## In7GaSe5S3 in Pm
PBEsol+D3(BJ) results
orientationally averaged effective hole mass (harmonic average): 0.195 m_e